DFT results

Compound, Space group, System, Functional, Remark, Formation energy [eV]
PdFr₂Br₆, Fm3̄m, "neutral vacancy on the francium sublattice (V_{Fr}), 36-atom cell, μ_i = μ_i(pure element)", r2SCAN meta-GGA, -, 5.49
double perovskite NiMoBa₂O₆, -, "neutral interstitial lithium atom (Liᵢ), 40-atom cell, μ_i = μ_i(pure element)", GGA-PBEsol, not the ground state, 0.59
Hf2ZrTiTe8, -, "neutral Te vacancy (next to 2 Hf and 1 Ti) in a sheet, 36-atom cell, from the pure elements", GGA-PBEsol, -, 2.15
Mn2Ni3Ge, R-3m, "neutral Ge vacancy, 24-atom cell, from the pure elements", GGA-PBEsol, -, 2.71
BiCu₂Pd₉, P4/mmm, "neutral vacancy on the palladium sublattice (V_{Pd}) (site 3 of 4), 24-atom cell, μ_i = μ_i(pure element)", HSE06 hybrid DFT, doubtful: it includes the strain energy of another functional's geometry, 1.26
Zn₆PbBeS₈, Cm, "neutral vacancy on the sulfur sublattice (V_{S}) (site 3 of 8), 32-atom cell, μ_i = μ_i(pure element)", r2SCAN meta-GGA, -, 1.99
Rh₆MnSc, Pmmm, "neutral interstitial oxygen atom (Oᵢ), 32-atom cell, μ_i = μ_i(pure element)", GGA-PBEsol, -, -1.21
Sn₃TiS₆Se₂, P3m1, "neutral vacancy on the tin sublattice (V_{Sn}) (site 3 of 3), 36-atom cell, μ_i = μ_i(pure element)", HSE06+D3(BJ), doubtful: it includes the strain energy of another functional's geometry, 5.16
VBr₂, P3̄m1, "neutral interstitial bromine (Brᵢ), 27-atom cell, V-rich growth conditions", SevenNet-0+D3(BJ) (machine-learned potential), not the ground state, 2.45
Pt₂S₃, R3̄m, "neutral vacancy on the platinum sublattice (V_{Pt}) (3-fold site), 40-atom cell, Pt-rich growth conditions", r2SCAN meta-GGA, doubtful: it includes the strain energy of another functional's geometry, 2.47
ordered Ba₀.₇₅Ca₀.₂₅F₂, I4/mmm, "neutral calcium on the barium site (Ca_{Ba}) (site 2 of 2), 24-atom cell, μ_i = μ_i(pure element)", SevenNet-0 (machine-learned potential), -, 0.39
Sc3Pd2Ge4, C2/m, "neutral Pd vacancy, 27-atom cell, from the pure elements", GGA-PBEsol, -, 1.49